BiPO₄ (bismuth phosphate) (P2₁/m, #11), O self-interstitial (Oᵢ) by HSE (remark: further charges may be stable) -> charge-state transition level (0/+1) referenced to the VBM 0.91 eV, donor ionization energy (0/+1) 4.38 eV, charge-state transition level (-2/0) referenced to the VBM 2.48 eV, charge-state transition level (-2/0) under the CBM 2.81 eV
Sc₂TeS₂ (Immm, #71), substitutional Mg impurity at the Sc site (MgSc) by DD-RSH-CAM (remark: further charges may be stable) -> acceptor ionization energy (-1/0) 0.08 eV, charge-state transition level (-1/0) under the CBM 1.69 eV
scandium magnesium oxide Sc₃MgO (Pm3̄m, #221), (110) surface plane, terminated by 2 Sc over ScMgO by r²SCAN -> WF 2.95 eV
Ta₂V₀.₇₅Ni₀.₂₅O₆ (P4₂/mnm, #136), random solid solution by r2SCAN+U -> mean absolute spin magnetic moment within V atomic spheres 2.14 μB, mean absolute spin magnetic moment within Ni atomic spheres 1.72 μB